Simulation summary

Task: estimate the transition-state theory on ωB97M-V//r2SCAN+rVV10 result for MoO2Cl2 adsorbed on a full inhibitor layer of CF3COOH (bound by CF3COOH + OH* → C2O2F3* + H2O; 3.6 per nm²) on amorphous Al2O3 with 7.2 OH per nm² (1.11 nm² cell) (remark: not checked against measurements; one patch of a glass that a learned potential made; the slab has a lower form; with estimated vibrations).
Answer: Arrhenius activation energy of molecular desorption (400 °C) 0.76 eV, log10 of the rate constant of molecular desorption in s⁻¹ (250 °C) 10.4, log10 of the rate constant of molecular desorption in s⁻¹ (400 °C) 12.1 and log10 of the rate constant of molecular desorption in s⁻¹ (550 °C) 13.1

Task: estimate the rev-vdW-DF2 result for AlH(CH3)2 adsorbed on Al/Ni-terminated NiAl(110) (remark: this method missed its lab check on binding energies).
Answer: harmonic free energy of adsorption at 10 Pa (200 °C) -0.50 eV, harmonic free energy of adsorption at 10 Pa (300 °C) -0.25 eV and harmonic free energy of adsorption at 10 Pa (400 °C) 0.01 eV

Task: estimate the r2SCAN ΔSCF result for the O atom (of those within 4 Å) whose 1s level changes most at an O vacancy holding one H (charge +1) in amorphous form of In2O3 (remark: not checked against measurements; a learned potential made the glass; some sites include a lasting rearrangement of the glass).
Answer: scatter (1σ) of the core-level O 1s binding-energy shift (over 12 sites) 0.31 eV

Q: What does CCSD(T)//ωB97X-D3(BJ) give for the gas-phase dissociative electron attachment e⁻ + W(PF3) → W⁻ + PF3 (remark: not checked against measurements; includes a large, rough spin-orbit shift; a ground state's spin is unsure)?
A: The thermochemical threshold energy at 0 K is -0.23 eV.

Q: What does ωB97X-D3(BJ) give for gaseous AlCl3(thf)⁻ (doublet, in loosely held pieces, anion of: trichloro(tetrahydrofuran)aluminium) (remark: the ion is at best metastable)?
A: The Hirshfeld charge on the Al atom is 0.12 e, the Hirshfeld charge on each Cl atom is -0.34 e, the Hirshfeld spin population on the Al atom is 0.76 and the Hirshfeld spin population on each Cl atom is 0.08.

Task: estimate the PBE0-D3(BJ)//ωB97X-D3(BJ) result for gaseous RuEt (name: ethylruthenium) (remark: not checked against measurements; a species has a lower, rearranged form).
Answer: vertical ionization energy 7.26 eV, adiabatic ionization energy (the cation is rearranged) 6.70 eV, vertical electron affinity 0.59 eV and adiabatic electron affinity 0.61 eV

Task: estimate the DFT-r2SCAN result for an O atom (bonded to 1 In and 2 Ga; 2.71 Å from the defect) at an O vacancy holding one H (charge +1; as H on metal; the missing O was bonded to 1 In, 2 Ga and 1 Zn; nearest metals Zn at 1.9 Å, In at 2.0 Å, Ga at 2.4 Å, Ga at 2.9 Å and Ga at 3.2 Å) in a-InGaZnO (In:Ga:Zn = 1:2:1) (remark: such values missed their lab check; a learned potential made the glass; includes a lasting rearrangement of the glass).
Answer: quadrupole coupling C_Q of ¹⁷O 5.61 MHz and field-gradient asymmetry η 0.36

Q: What does rev-vdW-DF2 give for H2 adsorbed on Rh(111) precovered with 6.0 I per nm² (1.01 nm² cell) (remark: this method missed its lab check on clean surfaces)?
A: The adsorption energy (negative if bound) is -0.27 eV.

Q: What does a collision-limit estimate on PBE0-D3(BJ) give for the gas-phase reaction AlF2Cl → AlFCl + F (remark: not checked against measurements)?
A: The log10 of an upper bound on the high-pressure rate constant in s⁻¹ (200 °C) is -50.4, the log10 of an upper bound on the high-pressure rate constant in s⁻¹ (300 °C) is -38.6 and the log10 of an upper bound on the high-pressure rate constant in s⁻¹ (400 °C) is -30.3.

Task: estimate the B2GP-PLYP-D3(BJ)//ωB97X-D3(BJ) result for the gas-phase electron-impact dissociative ionization e + CuBr2 → CuBr⁺ + Br + 2e (remark: not checked against measurements; the double hybrid and the other functionals disagree).
Answer: thermochemical threshold energy at 0 K 10.85 eV

Q: What does harmonic transition-state theory on rev-vdW-DF2 give for MoN(CO)_ads → MoN_ads + CO_ads on Mo2N(001) (β phase, Mo/N surface termination) (remark: this method missed its lab check on barriers; the saddle is mainly another motion than the bond's breaking)?
A: The log10 of the forward rate constant in s⁻¹ (200 °C) is 10.3, the log10 of the forward rate constant in s⁻¹ (300 °C) is 10.8, the log10 of the forward rate constant in s⁻¹ (400 °C) is 11.1 and the log10 of the backward rate constant in s⁻¹ (300 °C, per site at unit coverages) is 10.6.

Task: estimate the RPBE on rescaled rev-vdW-DF2 geometries result for Hf in place of one Si atom 4.2 Å below the Si-terminated MnP-type RhSi(011) surface (axes b < a < c) (remark: the same calculation in rev-vdW-DF2 missed its lab check on pure metals; a whole plane shifted sideways, so it may depend on the slab's size).
Answer: substitution energy (Hf taken from solid Hf, Si returned to solid Si) 1.15 eV

Q: What does PBEsol on r2SCAN+rVV10 geometries give for the Ag(111)/Pca2_1-Hf0.5Zr0.5O2(111)/Ag(111) junction in short circuit (idealized single-domain stack with sharp interfaces, ordered alloy film of 6 cation planes, its in-plane lattice imposed on cubic close-packed Ag, polarization taken as the change from cubic fluorite) (remark: not checked against measurements; the electrode is strained by up to 6.6%; an electrode reconstructed)?
A: The out-of-plane electric field in the film (negative if it opposes the polarization) is -4.4 MV/cm.

Q: What does binary-encounter-Bethe (BEB) theory on Hartree-Fock orbitals with an ωB97M-V threshold give for gaseous MgCl(OMe) (name: chloro(methoxo)magnesium) (remark: not checked against measurements)?
A: The total electron-impact ionization cross section at 10 eV is 0.00701 Å², the total electron-impact ionization cross section at 12 eV is 0.413 Å², the total electron-impact ionization cross section at 15 eV is 1.78 Å², the total electron-impact ionization cross section at 20 eV is 4.20 Å², the total electron-impact ionization cross section at 30 eV is 7.43 Å² and the total electron-impact ionization cross section at 50 eV is 9.98 Å².

Task: estimate the RPBE//rev-vdW-DF2 result for the dissociation of adsorbed BHBr2 into adsorbed BHBr and Br on Mo(110) (remark: the saddle is mainly another motion than the bond's breaking).
Answer: activation barrier from the adsorbed reactant 0.03 eV and energy of the transition state relative to the gas-phase reactant -1.71 eV

Q: What does r2SCAN + Boltzmann transport with a constant relaxation time give for KCu2Se2 in I4/mmm (r2SCAN structure) (remark: this method missed its lab check on Hall coefficients for a constant mean free path; so anisotropic that a polycrystal's value can lie far from the mean)?
A: The ordinary weak-field Hall coefficient at 295 K (negative if electron-like) (field along a) is 7.78 ×10⁻¹⁰ m³/C, the ordinary weak-field Hall coefficient at 295 K (negative if electron-like) (field along c) is 2.89 ×10⁻¹⁰ m³/C and the ordinary weak-field Hall coefficient at 295 K (negative if electron-like) (averaged over directions) is 6.15 ×10⁻¹⁰ m³/C.